## monoclinic C3 Mn2 Th2 (C2/m)
r²SCAN results
shear modulus G: 69 GPa
E: 172 GPa

## tetragonal O4 Pb1 Pd2 (I4₁/a)
r²SCAN results
shear modulus G: 52 GPa
E: 138 GPa